DFT results

compound & system & method & remark & binding energy relative to the free atom (positive = bound) [eV] \\
\hline
one Rh atom adsorbed on clean p(2×2)-reconstructed Si(100) with asymmetric dimers & surface reaction allowed & HSE06+D3(BJ)//r2SCAN+rVV10 & the same calculation in r2SCAN+rVV10 missed its lab check; an atom lies within the surface; it reacts with the surface, and a lower structure may well be missing; the program warned about an electronic state & 4.78 \\
single titanium atom on the TiN(111) surface capped by a full NH monolayer at the lattice sites of the next nitrogen layer & surface reaction allowed & GGA-PBEsol & the same calculation in r2SCAN+rVV10 missed its lab check; it reacts with the surface, and a lower structure may well be missing; an idealized termination & 5.59 \\